First-principles data

r2SCAN+rVV10 predicts that one Ar atom on free-standing monolayer 1H-MoS2 with one Mo vacancy (in its physisorption well) has a vertical distance from the central plane of the sheet of 4.84 Å, a lateral distance from the defect center of 0.07 Å, a Bader net charge Q_Ar of -0.01 e, a minimum Ar(guest)–S(sheet) distance of 3.76 Å, a largest atomic shift in the 2D host lattice of 0.00 Å and a net spin magnetisation of 0.00 Bohr magnetons.
optB88-vdW//rev-vdW-DF2 gives MoO$_{3}$/Mo(111) (remark: the same calculation in rev-vdW-DF2 missed its lab check on binding energies) a harmonic-oscillator adsorption free energy at 10 Pa, 200 °C of -6.35 eV, a harmonic-oscillator adsorption free energy at 10 Pa, 300 °C of -6.06 eV and a harmonic-oscillator adsorption free energy at 10 Pa, 400 °C of -5.78 eV.
rev-vdW-DF2 gives W-site Zr paired with a neighbouring Se vacancy in free-standing ML 2H-WSe$_{2}$ a stable charge state at midgap Fermi level of -1 e.
HSE06 (partly with r2SCAN force constants) + T-matrix and Boltzmann transport predicts that N-site As in gallium mononitride (orientation-averaged, 1E20 defects/cm3, defect charge +1 e, 1 unpaired e⁻, free-carrier scattering not included) (remark: the same calculation in r2SCAN missed its lab check on dopants that give free carriers; the defect's scattering is probably a little low; leaves out scattering by the defect's spin or reorientation; rough, as its electronic state depends on the k-points) has a k$_{L}$ (T = 200 K) of 104 W/m·K, a k$_{L}$ (T = 400 K) of 64.3 W/m·K and a k$_{L}$ (T = 600 K) of 49.1 W/m·K.